Computed values

unmodified iridium (111), ordered monolayer of the alcohol C18H38O (R-OH → RO* + ½ H2, R = octadecyl), grafting density 3.93 molecules/nm², 1 per simulation cell by optB88-vdW on rev-vdW-DF2 geometries (remark: not checked against measurements; noisy by about 0.05 eV) => work function of the unfunctionalized surface 5.77 eV
H_i (intralayer) in free-standing monolayer 1T-HfSe2 by dielectric-dependent range-separated hybrid r2SCAN => thermodynamically stable charge state with the Fermi level at mid-gap -1 e, most positive thermodynamically stable charge 0.00 e, lower limit of the stable charge-state range -1 e
the gas-phase protolysis YCp3 + HI → YCp2I + CpH by transition-state theory with Eckart tunneling on ωB97M-V//ωB97X-D3(BJ) (remark: this method missed its lab check on rates) => log10 of the bimolecular rate constant in cm³/(molecule·s) at 100 °C (high-pressure limit) -14.3, log10 of the bimolecular rate constant in cm³/(molecule·s) at 200 °C (high-pressure limit) -14.1, log10 of the bimolecular rate constant in cm³/(molecule·s) at 300 °C (high-pressure limit) -13.9, log10 of the bimolecular rate constant in cm³/(molecule·s) at 400 °C (high-pressure limit) -13.8
hafnon (HfSiO4), F_O–H_i center, charge +1, spin 1/2, about C1 symmetry, nucleus: Hf with 8 O at 2.11 to 2.27 Å, 4.11 Å from the atom with the most spin by HSE (remark: this charge is never the stable one) => Voronoi spin population of the atom 0.005 electrons, N_d↑ − N_d↓ in the atom's PAW sphere 0.005 electrons